Calculated properties

Compound & System & Method & Remark & Transition level above valence band of 4H-SiC (0/-1) [eV] \\
\hline
H interstitial near the SiO$_2$/4H-SiC(1-100) interface & 2.9 Å into the 4H-SiC from interface 1, bonded to 1 C + 1 Si at charge +1, bonded to 3 Si at charge -1 & HISS & one site in one model; a metastable level in HSE06; its depth differs with its charge; the same calculation in HSE06 missed its lab check & 1.73 \\